First-principles data

trigonal SbB5N6 (space group P3m1) | DFT-PBE | atomic volume 7.4 A^3/atom
rhombohedral GaAlNP (space group R3m), under an applied pressure of 6 GPa | DFT-PBE | a 3.477 Å | c lattice constant 17.32 Å | density 3.892 g/cm³ | nearest-neighbor distance averaged over all atoms 2.020 Å | shortest Ga nearest-neighbour distance 2.088 Å | distance from Ga to its farthest first-shell neighbor 2.313 Å
rhombohedral zirconium molybdenum nitride ZrMoN2 (space group R-3m) | PET-OMAD-S (machine-learned potential) | G_VRH 83.36 GPa | VRH-averaged elastic modulus E 227.6 GPa | elastic constant C11 386.8 GPa | elastic constant C12 264.9 GPa | elastic constant C13 207.6 GPa | elastic constant C33 405.3 GPa
tetragonal tin mercury selenide SnHgSe2 (space group P-4m2) | MS2 | atomic volume 33.2 A^3/atom